Calculated properties

crystal  symmetry  system  method  remark  result
indium monoarsenide  No. 216  In-site Sb at the (111) ISF, net charge 0, measured from its energy on the bulk site  PBEsol on rescaled r2SCAN geometries (VASP)  not checked against measurements  E$_{seg}$ (hexagonal stacking, 0.4 Å from the fault midplane toward the cation face) -0.071 eV; site energy at 3.1 Å from the fault center toward the anion face (hexagonal stacking) -0.015 eV
one added water molecule (whole or as two hydroxyls) in amorphous In-Zn oxide (In:Zn = 1:3)  -  at a site beside a void where it rests at charge 0 as two hydroxyls, with O bonded to Zn at 2.01 Å, Zn at 2.04 Å, Zn at 2.06 Å, and O bonded to Zn at 2.04 Å, Zn at 2.08 Å, Zn at 2.09 Å, Fermi level at the conduction band minimum, against water vapour  HSE06 (relaxed in HSE06)  a learned potential made the glass; not checked against measurements, and a related check on crystals missed; without dispersion; one site in one model  energy of formation for charge state 0 -1.32 eV
the gas-phase dissociation RuBr(CO)4 → RuBr(CO)3 + CO  -  -  ωB97M-V//ωB97X-D3(BJ)  not checked against measurements  0 K bond dissociation energy 0.92 eV
cyclo[C(CH$_{3}$)(SiI$_{3}$)CHCHCHCH]* dissociation to cyclo[C(CH$_{3}$)(SiI$_{2}$)CHCHCHCH]* + I* over the Sc/Si-terminated (010) surface of ScSi (indexed with c < a < b)  -  -  RPBE//rev-vdW-DF2  it probably has a faster way to split; no saddle, as the path falls straight to the products; a reactant or product has no intact minimum  apparent activation energy along the proposed path, relative to the reactant in the gas phase -1.48 eV
glassy In$_{2}$O$_{3}$  -  In atom (neighbours O at 2.12, 2.17, 2.19 and 2.22 Å; H at 1.83 Å; nearest metal In at 3.13 Å; 1.83 Å from the defect) at an O vacancy holding one H (charge +1; as H on metal; the missing O was bonded to 3 In; nearest metals In at 2.1 Å, In at 2.3 Å, In at 3.1 Å, In at 3.7 Å and In at 3.9 Å)  r2SCAN ΔSCF  not checked against measurements; a learned potential made the glass; includes a lasting rearrangement of the glass; without the cell's charged background, about 0.2 eV higher per unit of positive charge  In 3d BE shift vs. mean In BE of the defect-free film 0.56 eV
vacant O site near the boundary between non-crystalline Al$_{2}$O$_{3}$ and non-crystalline InGaZnO$_{4}$  -  d = 3.9 Å from interface 2 into a-InGaZnO$_{4}$, first shell 3 Ga / 1 Zn  r²SCAN  one site in one model; not converged with the cell's size; an unsure charge correction; a lower structure may be missing; the same calculation in HSE06 missed its lab check  spacing of the (q/q−1) and (q+1/q) charge transition levels, U_eff = ε(q/q−1) − ε(q+1/q), at q = +1 -1.14 eV
MoF$_{6}$ adsorbed on hydroxylated hexagonal La$_{2}$O$_{3}$(0001) with 10.0 OH per nm²  -  molecularly adsorbed at 0.83 per nm²  r2SCAN+rVV10  one of several forms of this termination; the surface is metastable, as it has a lower form; a bond of the surface opens  shortest F(adsorbate)-La(surface) bond length 2.55 Å; shortest Mo(adsorbate)-O(surface) bond length 1.75 Å; O-H(surf)···F hydrogen bond length (shortest, H···F) 1.76 Å; largest Δd(Mo-F) on adsorption 0.229 Å
CuAu-type In$_{0.5}$Ga$_{0.5}$As  -  point defect As$_{\mathrm{Ga}}$, alloy with ordered site occupancies, energetically preferred defect structure taken separately for each charge  DD-r2SCAN  not checked against measurements  trace of the relaxation volume tensor for q = +2, E$_{F}$ at the VBM 8.9 Å^3; relaxation volume at charge +2, Fermi level at the bottom of the conduction band 40.8 Å^3; ∂E^f/∂ε$_{biax}$, (001) plane, tensile ε > 0, q = +2, E$_{F}$ = VBM -102 meV/%; slope of defect formation energy vs. tensile strain, uniaxial stress loading along tetragonal [100], charge +2, Fermi level at VBM -50 meV/%
amorphous InGaZnO4 (cooled at 270 K/ps)  -  O atom (bonded to 2 In and 2 Ga; 2.53 Å from the defect) at an O vacancy holding one H (charge -1; as H on metal; the missing O was bonded to 1 In, 1 Ga and 2 Zn; nearest metals Zn at 1.7 Å, Zn at 1.8 Å, Ga at 1.8 Å, In at 2.6 Å and Zn at 3.3 Å)  r²SCAN  not checked against measurements; a learned potential made the glass; it may ionize in a larger cell; metals trap two of the electrons, and in HSE06 such forms are almost never as stable as charge +1; without the cell's charged background, about 0.2 eV higher per unit of positive charge; with the core hole its sign may differ  initial-state contribution to the O 1s binding energy shift from the average over O atoms in the defect-free film 0.20 eV; initial-state O 1s core-level binding energy shift relative to the same atom in the defect-free structure -0.36 eV
polar orthorhombic hafnium(IV) oxide  No. 29  v$_{\mathrm{O}}$–v$_{\mathrm{O}}$ pair, charge +1, spin 1/2, on the O site with 3 Hf at a mean 2.10 Å and the O site with 4 Hf at a mean 2.18 Å, about C1 symmetry, nucleus: Hf with 5 O at 2.01 to 2.20 Å, 3.92 Å from the atom with the most spin  HSE06  hardly checked against measurements for such a metal; the electron may be partly the host's own; the orbital term is left out, and may be large; the isotropic part lacks core polarization  ¹⁷⁷Hf Fermi contact hyperfine interaction -31.9 MHz; axial hyperfine constant b of hafnium-177 with A∥ = a + 2b 6.78 MHz
oxidative addition reaction Co(CO)$_{2}$(NO) + SiH$_{2}$Cl$_{2}$ → CoH(SiHCl$_{2}$)(CO)$_{2}$(NO) in the gas phase  -  -  ωB97M-V//ωB97X-D3(BJ)  this method missed its lab check on transition metals' reaction enthalpies; spin-contaminated; the bond is only partly broken in the product  H(products) − H(reactants) at 298 K -45.8 kJ/mol; free enthalpy of reaction Δ$_{r}$G at 100 °C and 1 bar 21.4 kJ/mol; free enthalpy of reaction Δ$_{r}$G at 200 °C and 1 bar 40.3 kJ/mol; free enthalpy of reaction Δ$_{r}$G at 300 °C and 1 bar 59.2 kJ/mol; free enthalpy of reaction Δ$_{r}$G at 400 °C and 1 bar 78.1 kJ/mol
Pt$_{2}$Al$_{3}$  No. 164  point defect v$_{\mathrm{Al}}$, Wyckoff site with 1 equivalent positions per conventional cell, oriented site-symmetry symbol -3m.  r2SCAN + dilute-defect thermodynamics  this method missed its lab check on diffusion in compounds  E$_{f}$^eff (300 °C, stoichiometric) 1.72 eV; Arrhenius formation energy at 300 °C in Al-rich material (0.2 at.% excess Al) 2.46 eV; Arrhenius formation energy at 300 °C in Pt-rich material (0.2 at.% excess Pt) 0.73 eV
Al–O scission reaction between H$_{3}$PO$_{4}$ and a water-solvated aluminum silicate cluster (Al(OH)$_{2}$(H$_{2}$O)-OSi(OH)$_{3}$)  -  with 3 extra explicit water molecules and 1 M etchant, route where the new group first attaches to the metal  ωB97M-V/SMD//B3LYP-D4  this method missed its lab check; includes the metal's uptake of water; the metal may hold too few waters; forms with a further bridge, which can be much lower, were left out  Gibbs free energy of association of the separated reactants into the reactant complex at 25 °C -12.2 kJ/mol; activation free energy from the separated reactants to the first transition state (Al–O bond formation) at 25 °C 6.2 kJ/mol; ΔG of the first intermediate (bond unbroken, new non-aqua ligand on the metal) vs. separated reactants at 25 °C -2.9 kJ/mol; Gibbs free energy change from the isolated reactants to the second transition state (involving 2 H transfers) at 25 °C 1.8 kJ/mol; ΔG(separated reactants → Int2) at 25 °C, with the bond still intact and a new ligand other than water on the metal -40.4 kJ/mol; Gibbs free energy change at 25 °C from the separated reactants to the third transition state (2 H transfers) 1.3 kJ/mol
C$_{2}$H$_{6}$ on Si(100)-(2×1) where every dimer carries one OH on one atom and one H on the other, the OH always on the same side of the row  -  molecularly adsorbed at 0.85 per nm²  rev-vdW-DF2//r2SCAN+rVV10  not checked against measurements  energy of adsorption, negative when adsorption is favorable -0.19 eV
OH⁻ attack in aqueous solution that breaks the Si–Si bond of SiF-Si at a (111)-type corner of a ten-atom silicon cage passivated with hydrogen  -  associative pathway, 3 additional explicit waters, etchant concentration 1 mol/L  PBE0-D3(BJ)/SMD//B3LYP-D4  this method missed its lab check; the change with temperature is unreliable  log10 of the reaction rate per bond in 1/s from the Eyring equation at 80 °C with 1 M etchant 3.6
F at an interstitial site in amorphous In-Zn oxide (In:Zn = 1:2 at. ratio)  -  fluoride site at q = -1, F–Zn bond lengths 1.88, 2.26 and 2.30 Å, E$_{F}$ at the CBM, referenced to ½F$_{2}$  HSE06 (relaxed in HSE06)  a learned potential made the glass; not checked against measurements; one site in one model  energy of formation for charge state -1 -2.57 eV
gadolinium and titanium co-doped monoclinic Hf$_{0.5}$Zr$_{0.5}$O$_{2}$ (P21/c) on 12.5% and 6.25% of cation sites respectively, with 3.12% of O sites vacant for charge compensation  -  0 GPa, Hf$_{13}$Zr$_{13}$Gd$_{4}$Ti$_{2}$O$_{62}$ quasirandom supercell, single configuration  PBEsol  not checked against measurements  minimum pseudocubic lattice parameter 5.163 Å; intermediate-length cell edge in the pseudocubic setting 5.224 Å; longest cell edge in the pseudocubic setting 5.283 Å
NiSi2  Fm-3m  jump of one host Ni atom into a neighboring Ni vacancy, 3.81 Å jump with fractional vector 0, 0.5, 0.5  r²SCAN  not checked against measurements; the real crystal may never be dilute in its defects; may depend on the cell's size; the jump passes through an intermediate minimum  activation barrier for the jump 3.42 eV
amorphous SiO$_{2}$ surface carrying 4.1 × 10¹⁴ OH/cm²  -  band of the symmetric C-H stretch of CH3 bonded to Si (2 modes per cell) at the reacting site after the step O-H* + SiMe3(NMe2) → O-SiMe2(NMe2)* + CH4, computational cell 1.5 nm² in area  PBEsol  one small patch, and a learned potential made the glass; the product may have lower forms  average bond length for the stretching mode 1.104 Å
HfO$_{2}$:Ti (Pca2₁, Ti on 6.25% of cation sites)  -  (111) film, +3% biaxial strain, Hf$_{30}$Ti$_{2}$O$_{64}$ SQS cell, homogeneous polarization switching with polar and spacer layers interchanged  HSE06 on r2SCAN+rVV10 geometries  -  calculated E$_{gap}$ (at the transition state) 5.10 eV
amorphous In-Ga-Zn oxide (In:Ga:Zn = 1:3:2)  -  O atom (bonded to 2 Ga and 1 Zn; 2.54 Å from the defect) at an O vacancy (charge 0; the missing O was bonded to 2 In, 1 Ga and 1 Zn; nearest metals In at 1.4 Å, Ga at 1.6 Å, In at 2.5 Å, Zn at 2.6 Å and Ga at 3.7 Å)  HSE06 on r2SCAN geometries  such values missed their lab check; a learned potential made the glass  ¹⁷O QCC (C_Q) 4.37 MHz
ordered Hf$_{0.5}$Zr$_{0.5}$O$_{2}$  No. 7  point defect Pt$_{\mathrm{Hf}}$, total magnetic moment 1 μB for q = -1 and 0 μB for q = -2, metastable configuration at q = -1  HISS  such barriers missed their lab check, and real ones can be far lower  classical barrier for electron capture at charge state -1 (configuration-coordinate diagram) 1.01 eV; Marcus activation energy for electron capture by the defect in charge state -1 1.32 eV
superlattice of alternating rutile TiO$_{2}$ and HfO$_{2}$ layers in the (001) orientation  -  1 and 1 cation planes in turn, stress-free, space group Cmm2, the ideal rutile cell's axes a ≤ b  PBEsol on r2SCAN+rVV10 geometries  this method missed its lab check  aa component of the electronic dielectric tensor 5.62; ε$_{∞}$ along b 5.62; high-frequency relative permittivity parallel to the c axis 5.99
pair of neutral Al and Au atoms in vacuum  -  lowest electronic state found, interaction energy divided by the bare nuclear Coulomb repulsion  scalar-relativistic r2SCAN  not checked against measurements  screening function at an interatomic distance of 1.2 Å 0.00394; screening function at an interatomic distance of 1.3 Å 0.00264; screening function at an interatomic distance of 1.4 Å 0.00172; screening function at an interatomic distance of 1.5 Å 0.00105; screening function at an interatomic distance of 1.6 Å 0.000564; screening function at an interatomic distance of 1.8 Å -4.94e-05
sapphire (aluminum(III) oxide)  -  point defect C$_{\mathrm{Al}}$, charge +3, spin 1, about C1 symmetry, nucleus: C with 3 O at 1.29 to 1.30 Å, part of the defect, 2.84 Å from the atom with the most spin  r2SCAN on HSE06 geometries  in a test radical the isotropic part was over 25% off the all-electron value  isotropic ¹³C hyperfine coupling constant -0.05 MHz; dipolar part of the ¹³C hyperfine interaction, (A∥ − A$_{iso}$)/2 0.49 MHz
gas-phase dissociative ionization e⁻ + Cu(NEtMe) → Cu + NEtMe⁺ (rearranged) + 2 e⁻  -  -  PBE0-D3(BJ)//ωB97X-D3(BJ)  not checked against measurements  minimum energy thermochemically required for the reaction at 0 K 7.01 eV
gas-phase DEA reaction NbF$_{5}$(PH$_{3}$) + e⁻ → NbF$_{4}$(PH$_{3}$)⁻ + F  -  -  PBE0-D3(BJ)//ωB97X-D3(BJ)  not checked against measurements; a ground state's spin is unsure  minimum energy thermochemically required for the reaction at 0 K 3.87 eV
Sc(N(CH3)2)3 adsorbed on Al/Sc-terminated Al3Sc(111)  -  -  detailed balance with unit sticking on optB88-vdW//rev-vdW-DF2  the same calculation in rev-vdW-DF2 missed its lab check on binding energies  base-10 logarithm of the desorption rate constant in s⁻¹ at 200 °C -10.4; base-10 logarithm of the desorption rate constant in s⁻¹ at 300 °C -5.1; base-10 logarithm of the desorption rate constant in s⁻¹ at 400 °C -1.4
isolated Mo adatom on strained Ta(110) (in-plane ε$_{xx}$ = ε$_{yy}$ = −3%)  -  -  transition-state theory on PBEsol with r2SCAN+rVV10's prefactor  not checked against measurements  adatom hop rate per path along the easy diffusion direction at 25 °C 430 s⁻¹; adatom hop rate per path along the easy diffusion direction at 100 °C 40000 s⁻¹; adatom hop rate per path along the easy diffusion direction at 250 °C 7.2e+06 s⁻¹; adatom hop rate per path along the easy diffusion direction at 400 °C 1.3e+08 s⁻¹
boron nitride  No. 216  intrinsic stacking fault (ISF) on (111), ε$_{zz}$ = +3% (z ∥ plane normal), enthalpy at the corresponding fixed σ$_{zz}$  LDA on r2SCAN geometries  not checked against measurements  fault energy per unit area 91.8 mJ/m²
Y-doped rocksalt Al$_{0.83}$Sc$_{0.17}$N with 8.33% of the cation sites substituted  -  0 GPa, Al$_{36}$Sc$_{8}$Y$_{4}$N$_{48}$ quasirandom supercell, single configuration  r2SCAN+rVV10  -  average AIM (Bader) charge of Al 2.52 e; average AIM (Bader) charge of Sc 1.89 e; average AIM (Bader) charge of Y 1.97 e; average AIM (Bader) charge of N -2.37 e
adsorbed SiHCl$_{3}$ on tetragonal MoSi$_{2}$(112) (Si termination, 12.1 O/nm² preadsorbed)  -  slab area 1.24 × 10⁻¹⁴ cm² per cell  r2SCAN+rVV10//rev-vdW-DF2  the same calculation in rev-vdW-DF2 missed its lab check on clean surfaces; the surface itself rearranges; the layer has a lower arrangement that the search missed; may include a further rebuilding of the surface; it binds differently on the clean surface  adsorption energy penalty vs. the clean surface (positive = weaker binding) -0.15 eV